Simulation summary

the study of doping limits (r2SCAN, against HSE06's band edges) gives CuGe$_{2}$N$_{3}$ [Cmc2$_{1}$] an E$_{pin}$(p-type) − E$_{VBM}$ of -0.13 eV and an n-type doping limit (E$_{CBM}$ − E$_{F}$) of 0.24 eV. the study of doping limits (r2SCAN+rVV10, against HSE06's band edges) gives Ca$_{4}$Li$_{4}$Sb$_{3}$As [Pmn2$_{1}$] an E$_{pin}$(p-type) − E$_{VBM}$ of -0.95 eV and an n-type doping limit (E$_{CBM}$ − E$_{F}$) of -0.29 eV. the study of doping limits (r2SCAN+rVV10, against HSE06's band edges) predicts that B$_{4}$As$_{3}$P [Pmn2$_{1}$] has an E$_{pin}$(p-type) − E$_{VBM}$ of -1.23 eV and an n-type doping limit (E$_{CBM}$ − E$_{F}$) of -0.11 eV. the study of doping limits (r2SCAN+rVV10, against HSE06's band edges) predicts that WSeS [R3m] has an E$_{pin}$(p-type) − E$_{VBM}$ of -1.52 eV and an n-type doping limit (E$_{CBM}$ − E$_{F}$) of -0.94 eV. the study of doping limits (r2SCAN, against HSE06's band edges) gives the bismuth osmium selenide BiOsSe [P2$_{1}$/c] an E$_{pin}$(p-type) − E$_{VBM}$ of -0.02 eV and an n-type doping limit (E$_{CBM}$ − E$_{F}$) of -0.15 eV. the study of doping limits (r2SCAN, against HSE06's band edges) predicts that the copper magnesium aluminum telluride CuMg$_{2}$AlTe$_{4}$ [I-4] has an E$_{pin}$(p-type) − E$_{VBM}$ of 0.48 eV, an n-type doping limit (E$_{CBM}$ − E$_{F}$) of 1.14 eV and a minimum of the electron and hole doping limits of 0.48 eV. the study of doping limits (r2SCAN, against HSE06's band edges) predicts that PbGe$_{2}$O$_{6}$ [P-31m] has an E$_{pin}$(p-type) − E$_{VBM}$ of 0.98 eV and an n-type doping limit (E$_{CBM}$ − E$_{F}$) of -2.16 eV. the study of doping limits (r2SCAN+rVV10, against HSE06's band edges) gives In$_{4}$SbAsP$_{2}$ [I-42m] an E$_{pin}$(p-type) − E$_{VBM}$ of -0.55 eV and an n-type doping limit (E$_{CBM}$ − E$_{F}$) of -0.98 eV. the study of doping limits (r2SCAN, against HSE06's band edges) predicts that the indium titanium oxide In$_{2}$TiO$_{5}$ [Pnma] has an E$_{pin}$(p-type) − E$_{VBM}$ of 1.66 eV and an n-type doping limit (E$_{CBM}$ − E$_{F}$) of -0.68 eV. the study of doping limits (r2SCAN, against HSE06's band edges) predicts that Au$_{3}$Mg$_{2}$SbO$_{6}$ [C2/m] has an E$_{pin}$(p-type) − E$_{VBM}$ of -1.28 eV and an n-type doping limit (E$_{CBM}$ − E$_{F}$) of 0.43 eV. the study of doping limits (r2SCAN, against HSE06's band edges) predicts that the zinc beryllium telluride ZnBeTe$_{2}$ [I-42d] has an E$_{pin}$(p-type) − E$_{VBM}$ of -0.71 eV and an n-type doping limit (E$_{CBM}$ − E$_{F}$) of 0.92 eV. the study of doping limits (r2SCAN+rVV10, against HSE06's band edges) gives InGaTe2 [Pbca] an E$_{pin}$(p-type) − E$_{VBM}$ of -0.87 eV and an n-type doping limit (E$_{CBM}$ − E$_{F}$) of -0.13 eV. the study of doping limits (r2SCAN+rVV10, against HSE06's band edges) predicts that the barium aluminum telluride BaAl$_{2}$Te$_{4}$ [Cccm] has an E$_{pin}$(p-type) − E$_{VBM}$ of 0.13 eV, an n-type doping limit (E$_{CBM}$ − E$_{F}$) of -0.10 eV and a larger of the n-type and p-type doping limits of 0.13 eV. the study of doping limits (r2SCAN+rVV10, against HSE06's band edges) gives the gold vanadium oxide AuVO$_{3}$ [Cmcm] an E$_{pin}$(p-type) − E$_{VBM}$ of -0.56 eV and an n-type doping limit (E$_{CBM}$ − E$_{F}$) of 0.78 eV. the study of doping limits (r2SCAN, against HSE06's band edges) predicts that Bi$_{2}$YO$_{4}$Cl [P4/mmm] has an E$_{pin}$(p-type) − E$_{VBM}$ of 0.95 eV and an n-type doping limit (E$_{CBM}$ − E$_{F}$) of -0.77 eV. the study of doping limits (r2SCAN, against HSE06's band edges) gives Ca2OSe [Pmmm] an E$_{pin}$(p-type) − E$_{VBM}$ of -0.57 eV and an n-type doping limit (E$_{CBM}$ − E$_{F}$) of -0.71 eV.